Calculated properties

Crystal & Space group & Case & Method & Remark & Calculated band gap [eV] \\
\hline
ZrSn$_{2}$S$_{2}$Se$_{4}$ & Cm, no. 8 & pressure: 2 GPa & optPBE-vdW & doubtful: the gap is so narrow that the bands may be crossed or inverted & 0.11 \\